Crystal & Space group & Case & Method & Result \\
\hline
trigonal LaBaO6I & No. 149 & - & PBEsol & mean atomic volume 17.5 A^3/atom \\
rhombohedral Al4Rh2Mn & No. 166 & fixed MnCo2Al4 cell & PBEsol+DMFT & max. long-lived d moment (PM state) 2.675 μ_B; maximum short-time (τ = 0) d-shell moment 2.991 μ_B \\